Simulation summary

Formula	Space group	Method	Energy separation between the two highest valence bands [eV]
C8H14CaCl2N6O4	P-1	r2SCAN+rVV10	0.00
rhombohedral Na4Zr3S8	R-3m, no. 166	r2SCAN meta-GGA	0.00
tetragonal Sr2ScO3I	P4/nmm, no. 129	r2SCAN+rVV10	0.00
monoclinic C11H6N2O	P2_1/c, no. 14	r2SCAN+rVV10	0.00
Rb4Hg3Cl10	I4/mmm	r2SCAN+rVV10	0.05
monoclinic Tl2ZnCl4	P2_1/m, no. 11	r2SCAN+rVV10	0.04
monoclinic C4H14Ga2N2Se5	C2/c, no. 15	r2SCAN+rVV10	0.04
monoclinic C6H4B2Cl6N2Se	C2/c, no. 15	r2SCAN+rVV10	0.08
trigonal BaPaTaO6	P-31c, no. 163	r2SCAN meta-GGA	0.00
tetragonal Li7NbN4	P4_2/nmc, no. 137	r2SCAN meta-GGA	0.17
Li2TaNbS4	P-6m2	r2SCAN meta-GGA	0.70
orthorhombic FrAg2Br3	Cmcm, no. 63	r2SCAN+rVV10	0.00
rhombohedral K3In3SnS8	R-3m, no. 166	r2SCAN+rVV10	0.00
monoclinic Tl2NdSmS4	P2/m, no. 10	r2SCAN+rVV10	0.65
Sr2LaAgSe4	P2/m	r2SCAN+rVV10	0.17
orthorhombic Rb3OsH7	Fmm2, no. 42	r2SCAN meta-GGA	0.00
C6H5FN2O	P21/c	r2SCAN+rVV10	0.00
triclinic C18H14N4O2	P-1, no. 2	r2SCAN+rVV10	0.54
hexagonal Lu2O2Se	P6_3/mmc, no. 194	r2SCAN meta-GGA	0.00
triclinic C15H12Cl2N2O2	P-1, no. 2	r2SCAN+rVV10	0.09
trigonal Rb3PbSn2Cl9	P-3m1, no. 164	r2SCAN+rVV10	2.99
monoclinic RbLiF2	C2/c, no. 15	r2SCAN meta-GGA	0.00
monoclinic SnSiF6	C2/c, no. 15	r2SCAN meta-GGA	0.00
monoclinic ScRhO3	P2_1/c, no. 14	r2SCAN meta-GGA	0.02
triclinic C9H10N2O	P-1, no. 2	r2SCAN+rVV10	0.47
K2CeCdO4	P2/m	r2SCAN meta-GGA	0.01
rhombohedral Mg3(BO3)2	R-3c, no. 167	r2SCAN meta-GGA	0.23
orthorhombic BaSb2Se4	Cmcm, no. 63	r2SCAN+rVV10	0.24
Rb2ZrBr4F2	C2/m	r2SCAN+rVV10	0.31
PBr3	Pnma	r2SCAN+rVV10	0.00
monoclinic KLaTi2O6	C2/c, no. 15	r2SCAN meta-GGA	0.00
Tl2CaSnO6	R3	r2SCAN meta-GGA	0.00